Compound	Space group	System	Method	Remark	Result
TiSi2C3	P3m1	15 GPa	r²SCAN	-	lowest optical phonon at the zone centre (negative if imaginary) 129.5 cm⁻¹; mean lattice thermal conductivity at 300 K 146.9 W/(m K); lattice thermal conductivity across the c axis at 300 K 189.0 W/(m K); lattice thermal conductivity along the c axis at 300 K 62.69 W/(m K); mean lattice thermal conductivity at 300 K with a single isotope of each element 170.5 W/(m K)
Sc3Rb2KTe6	Cm	-	r²SCAN	-	energy of formation -1.48 eV per atom
SrAuIn2Ge	I4mm	-0.5% uniaxial strain along [110]	PET-OMat-S (machine-learned potential)	-	energy relative to the unstrained cell 0.103 meV/atom; uniaxial stress, positive in tension -0.293 GPa
Ni3CoSi8	Pm-3m	uniaxial [110] strain of -1.5%	HISS	-	density of states within about 0.4 eV of the Fermi level 0.093 states/eV per atom
Ba3S2Te	P-3m1	-	r²SCAN	-	volume 36.4 Å³ per atom
HgMg4SSe4	R3m	-	LDA	-	mean electron mass 0.11 electron masses
CoFe2Ir6Zr3	C2/m	-	PBEsol	-	net moment 0.32 μB per atom
CuLiSe	P-6m2	-	r²SCAN	-	energy of formation -0.67 eV per atom
Zr3S4Te2	P-3m1	-	rVV10	-	volume 25.8 Å³ per atom
SrSF	C2/m	-	HSEsol+SOC	-	volume 18.9 Å³ per atom
Pb4SnTe5	R-3m	-3% biaxial strain in the (0001) plane	PBEsol	without LO-TO splitting	top optical phonon 136 cm⁻¹
Al4SrS7	C2/c	uniaxial [010] strain of +2%	r²SCAN	-	longest distance from Sr to its first shell of neighbours 3.392 Å; mean transverse strain -0.396 %